CsCl-type ruthenium monosilicide
functional: PBE
remark: without LO-TO splitting
top optical phonon: 222 cm⁻¹

LaPbAgTeO₆ [F4̄3m]
functional: PBE
remark: without LO-TO splitting
top optical phonon: 638 cm⁻¹